r²SCAN+rVV10 predicts that Y3SnBr5 (yttrium tin bromide) (C2/m, No. 12) (remark: the crystal is unstable) has an energy to give off solid Br of 1.60 eV per atom.